DFT results

With DFT (r2SCAN), we obtain for Sc2Rh5B2P (P4/mbm) a lightness (L*) of 76, an a* (CIELAB colour) of -1, a CIELAB yellow-blue coordinate b* of 1 and a chroma C* of 2. Calculations on Nb6BiSb (Pm-3) with DFT (r2SCAN) yield a lightness (L*) of 81, an a* (CIELAB colour) of -3, a CIELAB yellow-blue coordinate b* of 2 and a chroma C* of 3. Calculations on SrCo2Zn3 (P6/mmm) with DFT (r2SCAN) yield a lightness (L*) of 83, an a* (CIELAB colour) of -2, a CIELAB yellow-blue coordinate b* of 10 and a chroma C* of 10. With DFT (r2SCAN), we obtain for TiMnRhPt (F-43m) a lightness (L*) of 77, an a* (CIELAB colour) of -6, a CIELAB yellow-blue coordinate b* of -1 and a chroma C* of 6.